First-principles data

Compound; Space group; Case; Theory; Remark; Result
Mg1 N2 Si1; -; (110)-oriented slab, about 10 Å thick, orientation given in the ordered crystal's axes, with beryllium in place of the outermost magnesium; LDA; -; ionization potential (IP) 6.5 eV
Au1 In1 Sn1; R-3m, rhombohedral; -; r2SCAN; -; near-Fermi-level density of states (DOS, window half-width ≈ 0.2 eV) 0.339 states/eV per atom
Mg6TeSeO12; R-3; -; PBEsol; -; bulk modulus 132 GPa
ordered Ge0.125Si0.875; P-4m2, tetragonal; -3% biaxial strain in the (001) plane; PBE0@PBE; -; "theoretical largest eigenvalue gap in the neighborhood of the Fermi level 1.390 eV; theoretical energy separation between the highest filled and lowest empty states 1.390 eV"
Eu1 Sn3; P4/mmm, tetragonal; neutral Sn monovacancy (V_Sn) (site 2 of 2), supercell of 32 atoms; PBEsol; -; "avg. 1NN radial relaxation around the defect (+ outward, − inward) -0.033 Å; maximum host-atom displacement 0.067 Å"
w-BN; P63mc, hexagonal; S substitutional on N (S_N), 1 in every 18 substituted; PBEsol; doubtful: it includes the strain energy of another functional's geometry; substitution energy 8.6 eV
Nb1 Se4 W1; P-6m2, hexagonal; Cl substitutional on Se (Cl_Se) (next to 3 W), 1 in every 16 substituted; r2SCAN+D3(BJ); -; "lattice constant a 3.366 Å; c 12.73 Å; average nearest-neighbor distance at the 3-coordinate dopant site 2.499 Å; relative change in mean atomic volume -2.032 %"
Ca1 Hf1 Ir1 Zn1; F-43m, cubic; -; PET-MAD-S 1.6 (machine-learned potential); -; mean atomic volume 19 Å3/atom